Simulation summary

formula	space group	method	remark	result
Na2AgCuSe2	P-6m2	PET-OMat-S (machine-learned potential)	without LO-TO splitting	top zone-centre optical mode 198 cm^-1
GaVTa	No. 74	PBEsol+DMFT	-	maximum long-time d-shell magnetic moment in the paramagnetic phase 0.248 Bohr magnetons; largest instantaneous d-electron local moment 1.865 Bohr magnetons; mass enhancement factor 1.167